First-principles data

monoclinic (P21/c) HfO2 with C on 1.56% of the anion sites and compensating vacancies on 1.56% of the O sites, stress-free, Hf32CO62 cell by DFT (LDA) (remark: not checked against measurements) → average ion-clamped dielectric constant ε∞ 5.10
P21/c HfO2 with 6.25% of the cations replaced by Ag, charge-balanced by O vacancies at 4.69% site concentration, stress-free, one quasi-random Hf30Ag2O61 cell by DFT-r2SCAN (remark: not checked against measurements) → average ion-clamped dielectric constant ε∞ 4.54